First-principles data

DFT-r2SCAN predicts that Ge in place of Si at the interface of SiO2 on Si(001), rough model (0.42×10¹⁴ per cm²) (remark: an idealized interface; this method failed its lab check) has an energy of segregation from the silicon interior to the interface of -0.07 eV and a dopant-induced potential step at the SiO2/Si interface (positive when SiO2 bands rise relative to Si) of -0.01 eV.
r2SCAN+rVV10 predicts that a trigonal SrZn2As2(10-11)/tetragonal AlGaAs2(100) [zincblende (110)] junction has a W_sep of 0.56 J m-2, a d_min (film–substrate) of 2.45 Å and a dipole-induced potential shift at the interface of -1.00 eV.
r2SCAN+rVV10 predicts that a cubic MgAl2O4(100)/fcc Pd(100) junction (remark: an idealized interface; this method failed its lab check) has a high-frequency (clamped-ion) inverse interface capacitance of 1.6 m²/F and an interface contribution to EOT (frozen ions) of 0.5 Å.
r2SCAN+rVV10 with HSE06 band edges gives P-6m2 WC(10-10) on Fd-3m Ge(100) (remark: this method failed a lab check: a barrier's change between two metals on one substrate) an Ec − EF at the interface of 0.59 eV and an EF − Ev at the interface of 0.08 eV.
dielectric-dependent PBE0 gives amorphous La0.5Si0.5O1.5N0.17 on monolayer MoTe2 (remark: a learned potential made the glass; this method failed its lab check) a calculated energy gap of the insulator of 5.721 eV.
r2SCAN+rVV10 predicts that Ir(001) on baddeleyite-type HfO2(001) (remark: this method failed a lab check: a work of adhesion's change between two substrates) has a W_sep of 2.08 J m-2, an effective work of adhesion min(W_sep, 2γ_metal) of 2.08 J m-2 and a Young's contact angle of 115 deg.
r2SCAN with HSE06 band edges predicts that a CaGe2/AlN(000-1) stack (remark: this method failed its lab check) has an Ec − EF at the interface of 1.53 eV and an EF − Ev at the interface of 4.08 eV.
DFT-r2SCAN predicts that a Ti2Ga3/3C-SiC(110) stack has an interface energy of 2.28 J m-2.